{"compound": "NOF3", "space_group": "P-3m1", "method": "the Bethe-Salpeter equation for an X-ray absorption spectrum (on r2SCAN's bands)", "BSE absorption cross-section at the first F K-edge peak [Mb]": 4.56}
{"compound": "rhombohedral GeSi2", "space_group": "R-3", "method": "HSE06+D3", "computed electronic band gap [eV]": 0.90}